Simulation summary

* La3Mg3Ni2Au (space group #62), (010) slab, spin polarisation off: r2SCAN work function 2.96 eV